| Formula | Space group | System | Functional | Remark | Isotropic ¹⁷⁷Hf hyperfine coupling a [MHz] | Axial ¹⁷⁷Hf hyperfine coupling b (A∥ = a + 2b) [MHz] |
|---|---|---|---|---|---|---|
| monoclinic HfO2 | P21/c | Ba on Hf's site next to Ta on Hf's site, charge 0, spin 1/2, about C1 symmetry, nucleus: Hf with 7 O at 1.97 to 2.45 Å, 2.27 Å from the atom with the most spin | DD-PBE0 on HSE06 geometries | this charge is never the stable one; the isotropic part lacks core polarization | -20.7 | -0.57 |